Simulation summary

optPBE-vdW gives neutral antisite Au on the Ru sublattice (AuRu) in tetragonal RuAuZn2 (P4/mmm, no. 123) (32-atom supercell) an average DOS within approximately ±0.4 eV of the Fermi level of 0.358 states/eV per atom.

PET-OMat-S (machine-learned potential) predicts that a La-for-Ca substitution (LaCa) (8-fold site) in rhombohedral Ca4IrO6 (R-3c, no. 167) (sublattice concentration 1/16) has an energy of substitution of -1.90 eV.

PBEsol gives a (100)-oriented surface of tetragonal Ti4VIr3 (I4/mmm, no. 139) (6.5-Å-thick slab) an average DOS within approximately ±0.2 eV of the Fermi level of 1.004 states/eV per atom, a degree of spin polarisation around EF of 1.67 % and a maximum site-projected spin moment of 1.994 Bohr magnetons.

HSE06 predicts that a (110)-oriented surface of monoclinic Li2CaI4 (C2/m, no. 12) (17.3-Å-thick slab) has a calculated Eg^dir of 4.960 eV.

LDA+U gives a (100)-oriented surface of monoclinic NaCoNi2O6 (C2/m, no. 12) (9.3-Å-thick slab) (remark: doubtful: it includes the strain energy of another functional's geometry) a surface energy of 1.89 J/m2.

HSE06 gives a (100)-oriented surface of tetragonal ThZn4 (I4/mmm, no. 139) (6.3-Å-thick slab) (remark: doubtful: it includes the strain energy of another functional's geometry) a surface energy of 1.44 J/m2.

GW (G0W0 from r2SCAN) predicts that Mo2STe3 (P3m1) has a calculated largest Eg near the Fermi energy of 0.622 eV and a calculated E_gap (HOMO-LUMO) of 0.622 eV.

r2SCAN+SOC predicts that the (001) surface of Y2Hf2N3 (C2/m) (10.9 Å film) has an average DOS within approximately ±0.2 eV of the Fermi level of 0.451 states/eV per atom.

r2SCAN+D3(BJ)-ATM predicts that the neutral In vacancy (VIn) (next to 3 As and 1 Sb) in orthorhombic ordered InP0.125As0.75Sb0.125 (Fmm2, no. 42) (vs. pure elements, 32 atoms/cell) (remark: doubtful) has an E_f of 3.32 eV.

PBEsol gives ZnAl5S8 (I-4m2) an average DOS within approximately ±0.4 eV of the Fermi level of 0.170 states/eV per atom.

HISS predicts that the (100) surface of PtIn5 (I4/mcm) (10.5 Å film) has a vacuum work function of 4.11 eV.

HSE06 gives a (110)-oriented surface of tetragonal CaY2Ru (P4/mmm, no. 123) (4.8-Å-thick slab) (remark: doubtful: it includes the strain energy of another functional's geometry) a surface energy of 0.93 J/m2.

PBEsol predicts that a Ga-for-Cd substitution (GaCd) in cubic ordered Mg0.75Cd0.25S (P-43m, no. 215) (sublattice concentration 1/8) has an energy of substitution of 1.13 eV.

r²SCAN predicts that HfMn4Ga (F-43m) (remark: doubtful: the cell may not be fully relaxed) has a unit cell dimension a of 6.796 Å.

optPBE-vdW predicts that the (110) surface of FeRhCoGa (F-43m) (8.2 Å film) has a total magnetic moment per atom of 1.14 μ_B/atom.

HSEsol predicts that the (001) surface of BeTl2GeTe4 (I-42m) (16.4 Å film) has an E_vac − E_CBM of 4.41 eV.

HSE06 gives a (11-20)-oriented surface of trigonal NaGeBiTe3 (P3m1, no. 156) (6.5-Å-thick slab) a surface energy of 0.36 J/m2.

optPBE-vdW gives a neutral Mn-on-Te antisite in CuMnTe2 (P-4m2) (32-atom cell) an average DOS within approximately ±0.4 eV of the Fermi level of 0.493 states/eV per atom, a degree of spin polarisation around EF of 49.80 %, a total spin moment per cell of 39 Bohr magnetons and a maximum site-projected spin moment of 4.114 Bohr magnetons.

HSE06 predicts that a (010)-oriented surface of high-temperature La2WO6 (8.8-Å-thick slab) has an ionization energy of 7.32 eV.

PBEsol gives tetragonal MnFeHfSi2 (I-4m2, no. 119) an E_form of -0.64 eV per atom.

r²SCAN predicts that the neutral Pt vacancy (VPt) (next to 10 Ni and 2 Pt) in orthorhombic Pt3Ni5 (Cmmm, no. 65) (32-atom supercell) has an average DOS within approximately ±0.4 eV of the Fermi level of 0.991 states/eV per atom, a degree of spin polarisation around EF of -62.47 %, a total spin moment per cell of 21.52 Bohr magnetons and a maximum site-projected spin moment of 0.984 Bohr magnetons.

HSE06 predicts that monoclinic Th2NAsO (P2/m, no. 10) has an orientationally averaged effective hole mass (harmonic average) of 0.611 m_0.

HSEsol gives an In-for-Sn substitution (InSn) (site 1 of 3) in orthorhombic AuSn4Sb3 (Pmn2_1, no. 31) (sublattice concentration 1/16) an average DOS within approximately ±0.4 eV of the Fermi level of 0.183 states/eV per atom.

r²SCAN gives a (110)-cut slab of MgMnAu2 (about 9 Å thick, with cadmium in place of the outermost magnesium) an average DOS within approximately ±0.2 eV of the Fermi level of 0.405 states/eV per atom and a maximum site-projected spin moment of 4.423 Bohr magnetons.